Calculated properties

compound  symmetry  system  theory  result
cadmium sulfide (CdS)  P63mc  Mn_Cd at the (0001) I2 stacking fault, charge state 0  r²SCAN  magnetic moment of Mn (on the site nearest the fault plane) 4.50 μB; magnetic moment of Mn (far from the fault) 4.50 μB
copper dialuminide (CuAl2)  I4/mcm  manganese dopant on a copper site  RPBE on r2SCAN geometries  magnetic moment of Mn 2.21 μB
dititanium nitride (Ti2N)  P42/mnm  manganese dopant on a nitrogen site  r²SCAN  magnetic moment of Mn 0.0 μB; relaxation volume 13.5 Å³; shortest Mn-Ti distance 2.18 Å
scandium trialuminide (Al3Sc)  Pm-3m  manganese diffusing by the vacancy mechanism, on the Al sublattice, in a pair with one Al vacancy  optB86b-vdW on r2SCAN geometries  magnetic moment of Mn (in the lowest state) 2.83 μB